{"compound": "Mg3Cd2BeS3Te3", "space_group": "Cm, no. 8", "method": "r2SCAN50", "remark": "doubtful: it includes the strain energy of another functional's geometry", "E_mix (ref. Cd5BeS3Te3 and Mg5BeS3Te3, both Cm) [meV/atom]": 24.99}